Simulation summary

transition-state theory on RPBE//r²SCAN+rVV10 run on SiO2(101) surface (α-cristobalite) bearing 4.9 OH/nm² as single silanols, reaction O-SiH2Me* + O3 → O-SiHMe(OOOH)* (oxidant's insertion; following O-H* + SiH3Me → O-SiH2Me* + H2; the grafted Si is bonded to one O of the surface), 1.63 nm² cell (remark: not checked against measurements; its electronic state is in doubt; one determinant describes ozone poorly) finished: log10 of the rate of crossing the barrier in s⁻¹ (from the gas at 1 Torr, per free site, 100 °C) = -2.2, log10 of the rate of crossing the barrier in s⁻¹ (from the gas at 1 Torr, per free site, 200 °C) = -1.4, log10 of the rate of crossing the barrier in s⁻¹ (from the gas at 1 Torr, per free site, 300 °C) = -0.9, log10 of the rate of crossing the barrier in s⁻¹ (from the gas at 1 Torr, per free site, 400 °C) = -0.5